Computed values

Calculations on a shorted capacitor of wurtzite Al0.86B0.14N (0001) between Al(111) electrodes (8 cation planes thick, ordered alloy with zigzag chains of the rarer cation, fcc Al strained to fit the film, abrupt single-domain model, planes counted from the interface that the polarization points away from) with r²SCAN+rVV10 (remark: not checked against measurements; the electrode is strained by up to 5.2%; an electrode reconstructed) yield an out-of-plane polar cation–anion displacement δz in cation plane 1 of 0.55 Å, an out-of-plane polar cation–anion displacement δz in cation plane 2 of 0.56 Å, an out-of-plane polar cation–anion displacement δz in cation plane 3 of 0.56 Å, an out-of-plane polar cation–anion displacement δz in cation plane 4 of 0.56 Å, an out-of-plane polar cation–anion displacement δz in cation plane 5 of 0.56 Å and an out-of-plane polar cation–anion displacement δz in cation plane 6 of 0.56 Å.
Calculations on a C atom (in C2H6In; bonded to 3 H and In; one of 2 alike) of the adsorbed product of the step InMe3 → InMe2* + Me* on Mo(110), with half a layer of O in threefold hollows (2×1) (coverage 0.89 per nm²) with RPBE ΔSCF on r²SCAN+rVV10 geometries (remark: not checked against measurements; the product may have lower forms) yield a C 1s CLS (ref.: C bonded to 3 H and In in InMe3 gas, WF of adsorbate-free surface added) of -0.24 eV.